When the reaction benzaldehyde → C7H6O* (in which the surface's O-Si bond parts) on a-SiO2 with an OH site density of 4.1 sites/nm² (1.45 nm² cell, gas at 10 Pa) is calculated with transition-state theory on r2SCAN+rVV10 (remark: this method missed its lab check on sticking probabilities; one patch of a glass that a learned potential made; the slab has a lower form), the activation energy for reaction out of the adsorbed state from the Arrhenius equation at 250 °C is 2.03 eV, the log10 of the frequency factor for reaction of the adsorbed molecule in s⁻¹ at 250 °C is 12.4, the log10[k(250 °C)/s⁻¹] for the adsorbed precursor state reacting is -7.1, the log10(k_rev/s⁻¹) at 250 °C is -6.2 and the decadic logarithm of the reaction probability per incident molecule at 250 °C is -13.8.